Calculated properties

Calculations on an isolated F adatom on the bare TaC(100) surface with transition-state theory on rev-vdW-DF2 with r2SCAN+rVV10's prefactor (remark: the same calculation in r2SCAN+rVV10 missed its lab check on barriers) yield a single-path hopping rate in the most favorable direction at 25 °C of 1e-06 s⁻¹, a single-path hopping rate in the most favorable direction at 100 °C of 0.0058 s⁻¹, a single-path hopping rate in the most favorable direction at 250 °C of 110 s⁻¹ and a single-path hopping rate in the most favorable direction at 400 °C of 26000 s⁻¹.
Calculations on a Ga-on-Al substitution neighboring H at an interstitial site in α-alumina (space group No. 167) (charge 0, spin 1/2, about C3 symmetry, nucleus: O with 4 Al at 1.87 to 1.99 Å and 1 H at 2.02 Å, 2.02 Å from the atom with the most spin, mean of 3 alike) with PBEsol on HSE06 geometries (remark: this charge is never the stable one) yield a Fermi contact hyperfine coupling a_iso of ¹⁷O of -33.7 MHz, a uniaxial hyperfine constant b of the oxygen-17 nucleus (A∥ = a + 2b) of -9.27 MHz, a ¹⁷O quadrupole coupling constant of 2.00 MHz and a spin density integrated over the atom's Voronoi cell of 0.053 electrons.
With r2SCAN+rVV10//rev-vdW-DF2, we obtain for the reaction Hf(NH3)CpCl3* → Hf(NH3)CpCl2* + Cl* on Hf/N-terminated HfN(100) (remark: this method puts whole depositions too far uphill; an adsorbate's ring lies on the surface, and has nearly left its metal) a Δ_rE for separately adsorbed species of 0.63 eV.
Calculations on platinum diffusion along the coincidence-site-lattice interface between copper (111) and titanium-terminated TiN(111) (4:3 lattice match, 30° rotation, strains of -2.4% and -2.4% in TiN) with r2SCAN (remark: this method missed its lab check; an idealized interface) yield an energy barrier for migration along [-101] of the pair formed by Pt on a Cu site and a Cu vacancy of 0.85 eV and an energy barrier for migration along [1-21] of the pair formed by Pt on a Cu site and a Cu vacancy of 0.85 eV.
Calculations on the formation of O2* and O* from O3* on the Rh(211) slab with Cp preadsorbed at a surface density of 1.7 nm⁻² (1.78 nm² of surface per periodic cell) with RPBE//rev-vdW-DF2 (remark: the search may have missed a lower arrangement of the layer; no saddle was found on the path) yield an energy of the highest point on the proposed path relative to the gas-phase reactant of -2.54 eV.
Calculations on the reaction Al(tfac)3* → Al vacancy + Al(tfac)3(g) (tfac = trifluoroacetylacetonate) at a top Al atom (originally bonded to 6 F) on α-AlF3(01-12) at its sixfold-coordinated site (simulation cell with a 1.92 nm² cross-section parallel to the surface) with rev-vdW-DF2//r2SCAN+rVV10 (remark: not checked against measurements; a state may be metastable) yield an E_des of the etch product of 2.94 eV.
Calculations on antipolar orthorhombic (Pbca) HfO2 doped with 12.5 cat.% Ho, charge-compensated by oxygen vacancies on 3.12% of the O sites (fully relaxed, single Hf28Ho4O62 SQS) with r2SCAN (remark: not checked against measurements; 4f levels left out) yield a calculated E_gap (counting any defect levels) of 4.39 eV.
With rev-vdW-DF2//r2SCAN+rVV10, we obtain for RuCp2 adsorbed on bare zinc-blende ZnS(110) (not dissociated, surface concentration 0.82E14 cm-2) (remark: the same calculation in r2SCAN+rVV10 missed its lab check) an adsorbate binding energy E_b (more negative = stronger binding) of -0.58 eV.